Calculated properties

1. InAs(110) surface without adsorbates, recoil ejection of As from the surface, kick along the outward normal to the As atom, which has 3 As-In bonds to the surface and is outermost, 1.57 nm² cell at 0 K, one trajectory after a recoil of 6.863 eV: r2SCAN molecular dynamics magnetisation integrated within the As's atomic spheres at t = 13.93 fs 0.00 μ_B, magnetisation integrated within the As's atomic spheres at t = 25.8 fs 0.00 μ_B, magnetisation integrated within the As's atomic spheres at t = 42.39 fs 0.32 μ_B, magnetisation integrated within the As's atomic spheres at t = 62.58 fs 0.90 μ_B, magnetisation integrated within the As's atomic spheres at t = 86.14 fs 1.05 μ_B, magnetisation integrated within the As's atomic spheres at t = 112.88 fs 1.12 μ_B